Relaxed structures from a DFT study of Cu on Ga's site near the interface of amorphous Al2O3 on amorphous InGa3Zn2O8

They can include metastable forms and reference structures, such as a clean host or a free molecule. Learned potentials proposed many of the starting structures, and made any amorphous part.

A periodic cell (Al52CuGa29In10O158Zn20, charge +2), relaxed in r2SCAN:
270
Lattice="11 0 0 0 11 0 0 0 25.3497" pbc="T T T"
O 7.881 9.37 0.216
Ga 8.342 3.869 0.272
O 0.289 9.905 0.309
In 2.516 3.902 0.452
Zn 7.577 0.317 0.686
Zn 3.619 0.673 0.714
O 5.601 7.18 0.683
Ga 9.593 9.095 0.935
Ga 5.545 5.233 0.96
Ga 3.443 7.336 1.027
O 8.947 5.457 1.1
O 5.808 3.203 1.224
O 3.688 5.463 1.184
In 10.981 6.191 1.23
O 1.527 7.729 1.217
O 9.003 2.807 1.644
O 2.994 2.287 1.686
Zn 10.946 2.867 1.744
O 0.37 0.983 1.826
O 3.276 10.13 1.788
Zn 1.432 9.71 1.947
O 6.272 0.349 2.144
O 8.989 10.558 2.127
O 0.789 4.491 2.312
O 9.859 7.78 2.316
Ga 6.034 2.078 2.621
Zn 8.282 6.392 2.711
O 6.016 5.517 2.794
O 3.946 7.83 2.788
O 7.253 8.009 3.054
Ga 10.259 0.373 3.204
Zn 8.691 3.631 3.311
Ga 5.629 7.29 3.336
In 7.274 10.021 3.438
Ga 2.792 1.977 3.457
Ga 3.832 9.9 3.506
O 0.354 9.824 3.641
Zn 4.75 4.539 3.834
O 4.628 2.506 3.853
O 0.954 6.75 3.902
O 7.254 2.427 3.973
Ga 10.68 8.068 3.953
Ga 1.271 4.85 4.055
O 2.791 0.342 4.207
O 9.976 1.88 4.318
O 8.725 5.246 4.257
Zn 2.801 7.172 4.311
O 5.422 9.842 4.412
O 1.747 2.985 4.535
O 3.126 5.242 4.648
O 8.659 10.688 4.889
O 2.982 8.922 5.077
O 5.235 7.282 5.168
Zn 1.559 10.267 5.205
Ga 8.294 1.518 5.268
Ga 5.492 2.426 5.539
O 5.867 4.255 5.578
O 9.986 7.984 5.625
Zn 10.679 2.955 5.838
O 0.515 4.726 5.795
Ga 4.681 8.915 5.992
In 7.768 5.02 6.118
O 6.657 1.155 6.165
Zn 4.772 5.869 6.301
In 2.455 3.833 6.449
O 8.706 2.934 6.534
Zn 10.72 6.329 6.533
In 9.07 9.544 6.643
O 4.055 2.426 6.72
O 0.464 10.241 6.768
O 4.603 10.495 7.051
O 7.057 9.121 7.183
O 0.973 2.493 7.354
O 9.111 5.818 7.409
Ga 6.395 10.826 7.477
O 3.605 5.11 7.649
O 6.291 5.954 7.603
O 1.178 7.045 7.602
Zn 1.491 0.6 7.722
O 4.222 8.078 7.754
O 8.74 0.292 7.934
Ga 0.687 8.729 7.927
Ga 4.406 1.843 8.418
In 8.021 2.285 8.516
Zn 2.857 6.756 8.608
O 9.876 8.935 8.65
In 6.176 7.792 8.711
Ga 3.858 9.8 8.695
O 6.145 1.235 8.76
Ga 5.283 4.82 8.796
O 3.102 0.682 8.887
O 2.027 9.427 8.904
Ga 0.368 2.775 9.108
Zn 8.983 5.158 9.145
O 7.064 4.15 9.366
O 0.265 0.939 9.465
O 9.653 3.277 9.493
Ga 9.713 10.831 9.535
O 4.424 3.284 9.58
O 5.553 9.707 9.608
O 1.596 3.932 9.848
O 4.731 6.324 9.782
O 10.109 6.306 10.286
O 7.599 7.301 10.256
Ga 9.441 8.01 10.316
Zn 1.679 10.854 10.333
O 8.347 0.856 10.47
Zn 6.384 0.214 10.577
O 2.189 6.826 10.671
Ga 3.072 3.275 10.829
O 10.76 9.746 10.831
Zn 7.088 5.24 11.03
In 0.69 5.34 11.141
O 3.035 9.813 11.224
O 2.492 1.665 11.496
Ga 4.188 6.335 11.543
In 9.206 2.334 11.71
Ga 2.169 8.34 11.802
O 8.742 8.795 11.91
O 5.415 1.085 12.044
O 3.559 4.599 12.041
O 0.001 3.316 12.067
O 8.283 4.226 12.117
Cu 7.139 7.878 12.057
O 6.005 6.364 12.158
Zn 3.754 0.169 12.389
Ga 10.278 9.729 12.648
O 10.468 0.733 12.791
Ga 1.196 1.443 12.81
O 3.501 7.516 12.827
O 0.718 8.348 13.018
O 0.467 5.544 13.218
Ga 6.293 1.86 13.429
O 8.121 1.623 13.511
O 2.128 10.968 13.542
O 6.46 8.581 13.644
Zn 4.452 4.477 13.727
O 6.455 10.001 13.683
O 6.229 3.658 13.829
Al 0.081 3.924 13.787
Al 7.904 4.35 13.813
O 1.323 2.685 14.11
Al 0.697 6.97 14.151
O 9.766 9.95 14.429
O 9.463 3.86 14.588
Al 3.651 7.463 14.585
Ga 9.392 0.785 14.651
O 7.614 5.825 14.8
O 4.792 6.156 14.756
O 2.174 6.535 15.046
O 5.564 1.335 15.124
O 3.483 9.154 15.129
Al 2.195 10.419 15.203
O 10.419 7.182 15.313
Al 6.465 10.783 15.315
O 3.539 3.712 15.366
Al 6.081 5.805 15.801
Al 10.174 8.94 15.818
O 10.507 1.777 15.908
Al 1.29 2.328 15.861
O 0.719 4.165 15.88
Al 2.35 4.964 15.883
Al 8.837 6.534 15.914
O 8.044 0.203 15.982
O 2.395 0.972 16.034
Al 4.854 2.76 16.137
O 0.814 9.613 16.071
O 8.566 8.303 16.263
Al 9.835 3.476 16.4
O 5.855 9.543 16.402
O 5.952 4.191 16.585
Al 4.18 9.134 16.81
O 8.17 2.682 17.012
O 8.986 5.065 16.951
O 6.862 6.666 17.148
O 4.164 7.444 17.056
Al 7.053 8.46 17.056
Al 7.448 4.163 17.512
O 3.024 10.153 17.547
Al 8.04 1.027 17.562
O 4.435 1.993 17.64
O 2.612 5.193 17.59
O 1.609 2.53 17.756
Al 1.265 9.567 17.846
Al 2.817 0.997 17.901
O 10.385 3.404 18.231
Al 2.982 6.839 18.172
O 1.567 7.873 18.222
O 10.428 9.082 18.309
O 6.592 0.477 18.387
Al 1.287 4.259 18.432
O 9.498 0.719 18.501
O 1.079 0.201 18.587
Al 0.018 1.739 18.585
O 0.241 5.68 18.577
O 7.169 8.605 18.746
Al 9.609 5.026 18.99
Al 7.402 6.8 19.048
Al 10.918 7.402 19.002
O 7.599 4.794 19.123
O 9.146 6.813 19.073
Al 5.254 1.511 19.215
Al 9.591 10.2 19.457
O 3.516 0.907 19.63
O 4.784 9.308 19.594
Al 6.489 9.993 19.727
O 3.571 6.712 19.806
O 6.116 2.855 20.139
O 1.986 4.207 20.126
O 6.072 6.429 20.146
O 0.587 1.873 20.271
O 8.135 10.309 20.402
Al 1.127 0.128 20.507
Al 6.215 4.651 20.586
Al 4.978 7.811 20.627
O 2.222 9.712 20.59
O 5.741 0.439 20.685
O 9.915 4.692 20.704
O 0.324 7.426 20.727
Al 3.896 10.455 20.683
O 10.609 10.29 20.846
Al 3.047 5.454 20.892
Al 1.415 2.978 21.306
O 4.483 4.548 21.402
O 6.397 8.776 21.408
Al 6.704 1.736 21.557
Al 0.179 5.779 21.621
Al 1.839 8.139 21.58
O 3.713 8.196 21.891
O 8.376 2.366 21.955
O 7.298 4.875 22.047
O 1.934 6.221 22.01
Al 7.761 9.668 22.012
Al 8.969 4.195 22.142
O 1.141 0.422 22.298
O 2.807 2.427 22.292
O 0.521 3.952 22.433
O 4.003 10.902 22.509
Al 4.24 3.372 22.703
Al 10.757 10.208 22.656
O 9.876 5.961 22.842
O 9.229 9.064 22.791
O 7.171 0.173 22.881
O 5.738 2.467 22.872
Al 2.602 0.807 23.098
O 0.945 8.841 23.07
O 5.11 6.399 23.35
Al 6.672 5.761 23.457
Al 4.3 7.902 23.506
Al 5.471 10.821 23.544
Al 8.697 1.626 23.556
Al 9.353 7.452 23.58
O 10.079 0.539 23.925
O 9.337 3.584 23.942
O 7.665 7.124 24.02
Al 0.102 3.945 24.109
O 5.512 9.131 24.09
O 4.12 3.504 24.456
O 2.17 0.539 24.745
O 2.986 8.024 24.665
Al 5.766 2.601 24.794
O 6.707 4.585 24.832
Al 1.158 8.404 24.818
O 5.169 0.874 24.919
O 7.586 1.956 24.916
O 0.973 5.174 24.995
O 10.372 7.703 25.005
O 0.599 2.604 25.143
Al 6.672 8.197 25.07
Al 0.475 0.76 25.298

A periodic cell (Al52CuGa29In10O158Zn20, charge +1, net moment 1 μB), relaxed in r2SCAN:
270
Lattice="11 0 0 0 11 0 0 0 25.3497" pbc="T T T"
O 7.87 9.373 0.22
Ga 8.348 3.873 0.253
O 0.279 9.895 0.282
In 2.497 3.899 0.459
Zn 7.587 0.33 0.721
Zn 3.602 0.674 0.716
O 5.578 7.177 0.67
Ga 9.587 9.083 0.929
Ga 5.53 5.227 0.968
Ga 3.435 7.334 1.018
O 8.948 5.443 1.138
O 5.786 3.199 1.221
O 3.675 5.46 1.177
O 1.517 7.721 1.212
In 10.987 6.176 1.278
O 8.986 2.799 1.63
O 2.996 2.288 1.686
Zn 10.927 2.841 1.742
O 3.302 10.066 1.706
O 0.369 0.96 1.793
Zn 1.441 9.724 1.907
O 8.987 10.551 2.122
O 6.272 0.347 2.168
O 0.803 4.439 2.327
O 9.856 7.784 2.316
Ga 6.04 2.086 2.621
Zn 8.289 6.398 2.739
O 6.015 5.513 2.79
O 3.939 7.802 2.784
O 7.244 8.003 3.035
Ga 10.275 0.356 3.188
Zn 8.698 3.672 3.282
Ga 5.627 7.282 3.344
Ga 3.858 9.838 3.43
Ga 2.832 1.999 3.463
In 7.286 10.007 3.453
O 0.38 9.818 3.601
O 0.937 6.696 3.85
O 4.653 2.53 3.864
O 7.279 2.45 3.94
Zn 4.767 4.564 3.874
Ga 10.71 8.062 3.938
O 2.873 0.322 4.1
Ga 1.276 4.793 4.08
O 10.025 1.872 4.275
O 8.727 5.252 4.278
Zn 2.775 7.127 4.314
O 5.425 9.763 4.383
O 1.771 2.933 4.587
O 3.115 5.211 4.664
O 8.689 10.693 4.877
O 2.956 8.9 5.014
Zn 1.621 10.346 5.122
Ga 8.328 1.531 5.198
O 5.197 7.225 5.163
Ga 5.51 2.454 5.554
O 5.905 4.266 5.586
O 10.001 7.984 5.59
O 0.532 4.687 5.82
Zn 10.712 2.9 5.879
Ga 4.617 8.85 5.954
O 6.678 1.151 6.114
In 7.805 5.009 6.17
Zn 4.795 5.842 6.368
O 8.761 2.883 6.48
In 2.451 3.827 6.523
Zn 10.764 6.341 6.535
In 9.139 9.57 6.643
O 4.079 2.429 6.736
O 0.587 10.284 6.68
O 4.522 10.452 6.965
O 7.097 9.183 7.158
O 0.976 2.448 7.438
O 9.194 5.777 7.433
O 1.381 7.059 7.365
Ga 6.293 10.81 7.359
O 6.324 6.004 7.608
O 3.659 5.064 7.718
O 4.212 8.049 7.743
Zn 1.501 0.566 7.792
Ga 0.907 8.736 7.751
O 8.935 0.254 8.005
In 8.052 2.172 8.437
O 10.143 8.813 8.39
Ga 4.46 1.925 8.455
Zn 2.884 6.678 8.641
O 6.14 1.151 8.696
In 6.181 7.837 8.693
Ga 3.858 9.788 8.65
O 3.167 0.738 8.888
Ga 5.446 4.82 8.88
O 2.041 9.518 8.927
O 7.125 3.965 9.019
Zn 8.831 4.989 9.111
Ga 0.406 2.708 9.221
O 9.666 3.164 9.487
O 5.48 9.704 9.601
O 0.324 0.849 9.676
O 4.52 3.297 9.669
Ga 9.675 10.898 9.695
O 1.652 3.934 9.825
Ga 9.502 7.887 9.818
O 4.825 6.318 9.865
O 7.748 7.475 9.954
O 9.953 6.164 10.301
Zn 2.028 0.13 10.431
Zn 6.312 0.23 10.548
O 8.263 0.912 10.498
O 1.913 6.916 10.452
Ga 3.118 3.342 10.864
O 9.943 9.441 10.875
In 0.663 5.349 11.103
O 3.027 9.804 11.347
Zn 8.023 6.17 11.453
O 2.494 1.763 11.56
In 9.156 2.435 11.679
Ga 4.595 6.288 11.674
Ga 2.192 8.245 11.69
O 10.958 3.463 11.939
O 5.41 0.963 12.131
O 8.268 4.345 12.114
O 3.65 4.66 12.052
O 6.275 6.405 12.358
O 3.531 7.436 12.714
O 8.781 7.622 12.734
Ga 9.978 9.012 12.68
Zn 3.938 10.815 12.732
O 10.464 0.996 12.836
Ga 1.253 1.44 12.899
O 0.734 8.277 12.96
O 0.5 5.559 13.224
Cu 7.039 7.877 13.299
Ga 6.246 1.893 13.447
O 8.06 1.665 13.476
O 2.17 0.005 13.638
Al 10.992 3.949 13.652
O 6.184 3.678 13.85
Zn 4.375 4.436 13.793
Al 7.826 4.411 13.795
O 5.668 9.953 13.965
O 1.266 2.802 14.119
Al 0.73 6.959 14.178
O 5.612 8.492 14.271
O 9.669 9.919 14.272
Ga 9.423 0.819 14.478
Al 3.77 7.558 14.485
O 9.438 3.945 14.572
O 4.743 6.12 14.794
O 7.534 5.842 14.874
O 2.226 6.587 15.031
O 5.483 1.44 15.177
O 3.306 9.133 15.211
O 10.421 7.226 15.329
Al 2.107 10.456 15.3
O 3.473 3.726 15.42
Al 6.267 10.872 15.455
Al 10.071 8.984 15.733
O 7.958 0.187 15.907
O 10.461 1.809 15.87
Al 1.24 2.399 15.875
Al 2.332 5.033 15.901
Al 6 5.837 15.898
Al 8.833 6.539 15.898
O 2.328 1.033 16.073
O 0.717 4.202 16.06
O 0.647 9.721 16.099
Al 4.79 2.812 16.201
O 8.472 8.318 16.198
Al 9.804 3.499 16.383
O 5.753 9.663 16.615
O 5.892 4.221 16.665
Al 4.083 9.135 16.857
O 8.129 2.697 16.963
O 8.952 5.089 16.959
Al 6.979 8.502 17.078
O 6.811 6.708 17.213
O 4.196 7.462 17.152
Al 8.025 1.032 17.494
Al 7.429 4.167 17.523
O 2.909 10.178 17.543
O 2.614 5.23 17.616
O 4.368 2.012 17.681
O 1.552 2.532 17.823
Al 2.743 1.022 17.936
Al 1.152 9.585 17.866
O 10.3 3.405 18.25
Al 2.954 6.869 18.2
O 1.522 7.89 18.2
O 6.586 0.542 18.391
Al 1.246 4.285 18.379
O 10.376 9.081 18.376
O 9.454 0.719 18.481
O 1.012 0.214 18.633
Al 10.963 1.764 18.623
O 0.198 5.689 18.582
O 7.198 8.655 18.765
Al 9.576 5.022 19.017
Al 10.88 7.405 19.016
O 7.573 4.798 19.137
Al 7.38 6.833 19.051
O 9.117 6.81 19.113
Al 5.216 1.526 19.22
Al 9.543 10.222 19.478
O 4.767 9.335 19.606
O 3.481 0.901 19.654
Al 6.472 10.034 19.729
O 3.529 6.75 19.841
O 6.07 2.89 20.131
O 1.941 4.233 20.114
O 6.046 6.456 20.147
O 0.527 1.881 20.316
O 8.101 10.355 20.438
Al 1.083 0.135 20.53
Al 6.191 4.683 20.58
Al 4.954 7.832 20.636
O 2.18 9.712 20.597
O 5.732 0.472 20.698
O 9.893 4.673 20.727
O 0.319 7.417 20.728
Al 3.85 10.447 20.699
Al 3.014 5.46 20.892
O 10.563 10.303 20.87
Al 1.385 3.006 21.298
O 4.454 4.559 21.398
O 6.37 8.789 21.422
Al 6.665 1.802 21.517
Al 0.166 5.778 21.629
Al 1.822 8.134 21.584
O 3.696 8.238 21.901
O 8.337 2.358 21.978
O 7.27 4.877 22.048
O 1.925 6.231 22.031
Al 7.743 9.655 22.02
Al 8.943 4.194 22.171
O 1.124 0.402 22.321
O 2.78 2.435 22.278
O 0.527 3.981 22.45
O 3.99 10.916 22.514
Al 4.212 3.38 22.699
Al 10.737 10.19 22.668
O 9.86 5.991 22.826
O 9.206 9.052 22.797
O 7.186 0.153 22.934
O 5.712 2.468 22.868
Al 2.585 0.822 23.099
O 0.919 8.821 23.071
O 5.096 6.41 23.325
Al 8.567 1.458 23.515
Al 6.652 5.763 23.462
Al 4.285 7.908 23.507
Al 9.335 7.45 23.592
Al 5.453 10.826 23.555
O 10.036 0.509 23.916
O 9.317 3.677 23.952
O 7.646 7.122 24.033
Al 0.079 3.96 24.119
O 5.495 9.136 24.098
O 4.098 3.505 24.45
O 2.158 0.558 24.745
O 2.966 8.008 24.654
Al 5.749 2.608 24.796
O 6.687 4.586 24.836
Al 1.137 8.377 24.815
O 5.153 0.882 24.922
O 7.571 1.95 24.91
O 0.958 5.175 25.02
O 10.353 7.688 25.016
O 0.568 2.6 25.13
Al 6.657 8.203 25.079
Al 0.452 0.757 25.275

A periodic cell (Al52CuGa29In10O158Zn20, charge +1, net moment 1 μB), relaxed in r2SCAN:
270
Lattice="11 0 0 0 11 0 0 0 25.3497" pbc="T T T"
O 7.876 9.371 0.218
Ga 8.357 3.877 0.251
O 0.285 9.893 0.285
In 2.506 3.893 0.453
Zn 7.586 0.329 0.725
Zn 3.611 0.668 0.71
O 5.59 7.172 0.672
Ga 9.589 9.082 0.933
Ga 5.538 5.222 0.97
Ga 3.438 7.328 1.021
O 8.946 5.448 1.141
O 5.791 3.19 1.221
O 3.681 5.455 1.172
O 1.519 7.717 1.211
In 10.985 6.176 1.271
O 8.988 2.801 1.629
O 2.998 2.282 1.685
Zn 10.93 2.847 1.727
O 3.299 10.076 1.722
O 0.367 0.966 1.787
Zn 1.442 9.714 1.913
O 8.984 10.55 2.13
O 6.267 0.344 2.167
O 0.797 4.446 2.326
O 9.854 7.782 2.321
Ga 6.033 2.081 2.629
Zn 8.288 6.392 2.749
O 6.01 5.508 2.797
O 3.939 7.804 2.785
O 7.243 7.999 3.049
Ga 10.276 0.364 3.181
Zn 8.695 3.655 3.292
Ga 5.624 7.278 3.349
Ga 3.852 9.847 3.448
Ga 2.821 1.997 3.463
In 7.278 10.007 3.459
O 0.369 9.817 3.602
O 7.274 2.437 3.948
O 4.644 2.523 3.872
Zn 4.763 4.558 3.883
O 0.936 6.705 3.86
Ga 10.699 8.061 3.949
O 2.852 0.325 4.118
Ga 1.27 4.801 4.078
O 10.006 1.86 4.286
O 8.717 5.239 4.288
Zn 2.777 7.133 4.321
O 5.418 9.78 4.398
O 1.762 2.94 4.582
O 3.109 5.213 4.662
O 8.658 10.681 4.905
O 2.957 8.904 5.027
Zn 1.6 10.327 5.127
Ga 8.307 1.52 5.221
O 5.191 7.234 5.168
Ga 5.481 2.445 5.575
O 5.889 4.257 5.602
O 9.995 7.983 5.607
O 0.516 4.691 5.817
Zn 10.688 2.91 5.87
Ga 4.624 8.862 5.974
O 6.659 1.158 6.144
In 7.793 4.995 6.182
Zn 4.789 5.855 6.372
O 8.745 2.877 6.498
In 2.44 3.833 6.52
Zn 10.737 6.327 6.552
In 9.093 9.546 6.662
O 0.552 10.286 6.685
O 4.052 2.419 6.755
O 4.521 10.459 6.998
O 7.054 9.162 7.179
O 0.952 2.454 7.425
O 1.338 7.057 7.395
Ga 6.298 10.815 7.402
O 9.166 5.774 7.456
O 6.308 6.006 7.625
Zn 1.515 0.587 7.723
O 3.635 5.081 7.705
O 4.2 8.053 7.753
Ga 0.848 8.733 7.76
O 8.839 0.236 8.019
O 10.094 8.816 8.438
Ga 4.442 1.898 8.477
In 7.999 2.186 8.466
Zn 2.869 6.701 8.64
O 6.111 1.131 8.742
In 6.161 7.827 8.732
Ga 3.843 9.786 8.674
O 3.117 0.736 8.893
Ga 5.406 4.823 8.881
O 2.014 9.507 8.904
O 7.086 3.978 9.057
Ga 0.361 2.721 9.195
Zn 8.76 5.04 9.155
O 9.635 3.204 9.491
O 4.471 3.31 9.646
O 0.235 0.87 9.663
O 5.442 9.677 9.663
Ga 9.6 10.904 9.703
O 1.622 3.932 9.811
O 4.771 6.316 9.863
Ga 9.456 7.907 9.897
O 7.702 7.484 10.05
Zn 1.864 0.057 10.339
O 9.907 6.176 10.364
O 8.226 0.965 10.502
O 1.91 6.947 10.472
Zn 6.314 0.152 10.69
Ga 3.098 3.344 10.854
O 9.889 9.484 10.922
In 0.66 5.362 11.062
O 2.949 9.851 11.311
O 2.414 1.764 11.533
In 9.115 2.477 11.652
Zn 8.021 6.163 11.67
Ga 4.538 6.316 11.673
Ga 2.148 8.29 11.713
O 10.976 3.421 11.943
O 5.233 1.25 11.964
O 3.58 4.691 12.046
O 8.244 4.33 12.192
Zn 3.67 0.251 12.446
O 6.194 6.618 12.353
Cu 6.863 8.322 12.578
O 3.494 7.48 12.746
O 7.166 10.134 12.658
O 10.322 1.024 12.845
Ga 1.095 1.531 12.843
O 8.691 7.722 12.807
Ga 9.889 9.121 12.76
O 0.681 8.317 12.96
O 0.466 5.581 13.169
Ga 6.156 1.765 13.462
O 2.042 0.082 13.566
Al 10.987 3.978 13.635
O 8.03 2.014 13.667
O 6.291 10.639 13.721
Zn 4.325 4.418 13.774
O 6.052 3.602 13.861
Al 7.821 4.064 13.879
O 1.25 2.837 14.125
Al 0.662 6.976 14.13
O 9.739 9.982 14.389
Al 3.572 7.465 14.524
Ga 9.409 0.884 14.554
O 9.525 3.974 14.637
O 7.54 5.646 14.845
O 4.732 6.189 14.761
O 2.127 6.552 15.037
O 3.408 9.168 15.06
Al 2.125 10.474 15.197
O 5.481 1.414 15.283
O 10.425 7.216 15.322
O 3.457 3.739 15.435
Al 6.46 10.95 15.478
Al 6.019 5.766 15.794
Al 8.838 6.476 15.764
Al 10.096 8.972 15.835
O 10.5 1.825 15.922
Al 1.268 2.397 15.877
Al 2.32 5.023 15.941
O 8.101 0.256 15.989
O 2.355 1.022 16.036
O 0.742 4.197 16.14
O 8.467 8.242 16.145
O 0.754 9.655 16.055
Al 4.789 2.812 16.207
O 5.831 9.538 16.318
Al 9.863 3.535 16.428
O 5.884 4.203 16.653
Al 4.137 9.17 16.726
O 8.162 2.752 17.002
O 8.991 5.13 16.975
Al 6.987 8.413 17.008
O 4.122 7.508 17.064
O 6.755 6.642 17.17
Al 7.435 4.24 17.491
O 2.996 10.184 17.499
Al 8.063 1.1 17.56
O 2.623 5.26 17.637
O 4.361 2.043 17.705
O 1.587 2.516 17.82
Al 1.229 9.593 17.81
Al 2.78 1.022 17.918
Al 2.963 6.906 18.196
O 1.528 7.918 18.229
O 10.356 9.097 18.233
O 6.574 0.515 18.325
O 10.354 3.426 18.279
Al 1.233 4.293 18.362
O 9.486 0.762 18.53
O 1.048 0.192 18.605
Al 0.011 1.77 18.613
O 0.201 5.718 18.579
O 7.133 8.628 18.691
Al 9.578 5.057 19.01
Al 7.369 6.821 19.032
Al 10.876 7.427 18.995
O 7.58 4.821 19.126
O 9.108 6.849 19.13
Al 5.226 1.526 19.214
Al 9.58 10.216 19.431
O 4.776 9.328 19.606
O 3.499 0.884 19.652
Al 6.478 10.011 19.694
O 3.548 6.758 19.829
O 6.093 2.889 20.12
O 1.939 4.233 20.1
O 6.05 6.452 20.147
O 0.567 1.86 20.305
O 8.124 10.29 20.375
Al 1.112 0.119 20.512
Al 6.202 4.683 20.574
Al 4.964 7.827 20.637
O 2.203 9.699 20.591
O 5.781 0.47 20.666
O 9.891 4.689 20.717
O 0.317 7.439 20.712
Al 3.864 10.435 20.692
O 10.592 10.272 20.83
Al 3.02 5.457 20.865
Al 1.396 3.007 21.288
O 4.458 4.553 21.385
O 6.384 8.778 21.409
Al 6.68 1.807 21.509
Al 0.164 5.791 21.604
Al 1.832 8.128 21.574
O 3.707 8.228 21.904
O 8.354 2.354 21.977
O 7.278 4.871 22.046
O 1.926 6.229 22
Al 7.762 9.643 21.984
Al 8.958 4.197 22.169
O 1.139 0.381 22.306
O 2.786 2.432 22.273
O 0.52 3.973 22.436
O 4.012 10.919 22.498
Al 10.753 10.176 22.644
Al 4.22 3.377 22.692
O 9.874 5.999 22.817
O 9.219 9.049 22.776
O 7.205 0.14 22.907
O 5.72 2.463 22.858
Al 2.596 0.814 23.086
O 0.929 8.81 23.066
O 5.103 6.398 23.33
Al 8.573 1.434 23.505
Al 6.662 5.756 23.461
Al 4.293 7.898 23.51
Al 5.471 10.817 23.544
Al 9.343 7.453 23.585
O 10.051 0.498 23.899
O 9.325 3.696 23.954
O 7.655 7.119 24.028
Al 0.088 3.96 24.109
O 5.504 9.129 24.092
O 4.107 3.496 24.445
O 2.168 0.551 24.734
O 2.974 8.006 24.657
Al 5.759 2.601 24.792
O 6.693 4.578 24.836
Al 1.143 8.376 24.813
O 5.165 0.872 24.912
O 7.583 1.937 24.9
O 0.967 5.172 25.015
O 10.355 7.691 25.015
O 0.576 2.597 25.119
Al 6.666 8.198 25.076
Al 0.461 0.752 25.266
